Within r2SCAN meta-GGA, a sheet of rhombohedral Bi2Te3 (space group R-3m) (1 layer) is found to have an ionization energy of 5.60 eV. When Bi2Te3 (R-3m) is measured, the ionisation energy is 5.3 eV (photoemission threshold). Within DFT (PBE), V(Ti)^0 in TiSiO4 (space group I-4, tetragonal) (supercell size: 24 atoms) is found to have a mean outward shift of the defect site's first shell of neighbours of 0.156 Å and a largest shift of a host atom of 0.533 Å. Within SevenNet-l3i5 (machine-learned potential), a neutral Pt vacancy (next to 8 Al, 5 Pt and 1 Ru) in Ru2Pt2NiAl5 (space group P4mm) (40-atom cell, from the pure elements) is found to have a formation energy of 1.43 eV. Mg2Zn3CdO6 (space group Cm, monoclinic) was studied in DFT-LDA, where its theoretical band gap equals 1.00 eV. Within DFT (PBEsol), the HfTiN2 (010) surface (space group C2/m, monoclinic) (film 4.6 angstroms in thickness) is found to have a mean distance to the nearest neighbour of 2.106 Å, a distance between the film's outermost nuclei of 2.995 Å and a shortest distance between two atoms of 2.050 Å. K4NaCl5 (space group R-3m, rhombohedral) was studied in DFT (PBE), where its formation energy equals -1.94 eV per atom. Within DFT (PBE), Ba3HfSn2O9 (space group P4/mmm, tetragonal) is found to have a theoretical widest gap near the Fermi level of 1.503 eV and a theoretical gap between filled and empty levels of 1.503 eV. Pd(Pt) in Pt2Al3 (space group P-3m1, trigonal) (1/12 substitution) was studied in DFT-LDA (remark: doubtful: it includes the strain energy of another functional's geometry), where its substitution energy equals 0.49 eV.